DFT results

CuCo2O4 in I41/amd
functional: r²SCAN
magnetic moment per atom: 0.00 Bohr magnetons per atom

rhombohedral Sc2Hf5O13 in R3
functional: r²SCAN
ΔEf: -3.76 eV per atom

Ge9Si in I-4m2, temperature: 300
functional: Boltzmann equation in r2SCAN
orientationally averaged κ_lat at 300 K from r2SCAN: 40.8 W/(m·K)
minimum principal component of κph(300 K) from the BTE at the r²SCAN level: 29.37 W/(m·K)
max-to-min anisotropy ratio of the phonon thermal conductivity at 300 K from r²SCAN BTE calculations: 1.58
average frequency-normalised phonon linewidth at 300 K (Boltzmann transport, r2SCAN): 0.39 %
ratio of coherence conductivity κc to total lattice thermal conductivity κL at 300 K (BTE with the r2SCAN functional): 0.44 %

monoclinic Lu2MoO6 in P2/c, temperature: 300
functional: Boltzmann equation in the hybrid HSE06
average κL at 300 K (HSE06, BTE): 3.72 W/(m·K)
lowest directional lattice thermal conductivity at 300 K from the Boltzmann transport equation with HSE06: 3.22 W/(m·K)
lattice thermal conductivity anisotropy ratio κ_max/κ_min at 300 K (BTE, HSE06): 1.37
HSE06 mean relative line width of the phonon modes at 300 K from the Peierls-Boltzmann equation: 2.48 %
coherence (tunnelling) conductivity normalised to total κL at 300 K (HSE06 + BTE): 14.42 %